formula	case	method	remark	log10(k/s⁻¹) from the adsorbed state at 250 °C
hydroxylated monoclinic HfO2(-111), with 2.3 terminal OH and 2.3 bridging OH per nm²	reaction Hf(NMe2)4 → Hf(NMe2)3* + NMe2* (Hf(NMe2)4 = tetrakis(dimethylamido)hafnium) at a full inhibitor layer of aniline (bound by aniline + OH* → C6H6N* + H2O; 4.6 per nm²), less one molecule per cell,, 1.31 nm² cell, gas at 10 Pa	transition-state theory on ωB97M-V//r²SCAN+rVV10	not checked against measurements; from a constrained structure, not a true saddle; with estimated vibrations	-31.7